Simulation summary

## Mn2NiCuS4(101) slab in No. 121
r²SCAN results
specific surface energy: 0.84 J/m²

## Cu3Co4Hf4Mg3Sb7(172) slab in No. 44, ISPIN = 1
r²SCAN results
remark: may be polar
specific surface energy: 1.44 J/m²

## Ni6Fe2O9 in R-3, (2-1-16) surface
r²SCAN results
specific surface energy: 1.05 J/m²

## Al9InMg5Te20(122) slab in No. 82
r2SCAN+rVV10 results
specific surface energy: 0.56 J/m²

## Sr3NTe(211) slab in No. 221
GGA-PBEsol results
specific surface energy: 0.33 J/m²

## Ta4Bi11AgO28(001) slab in No. 1
r²SCAN results
specific surface energy: 0.64 J/m²

## ScMn4N5(105) slab in No. 71
r²SCAN results
specific surface energy: 1.07 J/m²

## BiAg2BrF4(10-1) slab in No. 12
r²SCAN results
specific surface energy: 0.34 J/m²

## Pt3Ni2(103) slab in No. 139
r²SCAN results
specific surface energy: 1.97 J/m²

## Sm2Pr3Ge3(100) slab in No. 83
r²SCAN results
specific surface energy: 1.04 J/m²

## ThCu2Ba2Se5(10-1) slab in No. 12
r²SCAN results
specific surface energy: 0.32 J/m²

## CaSe(10-11) slab in No. 194
r²SCAN results
specific surface energy: 0.73 J/m²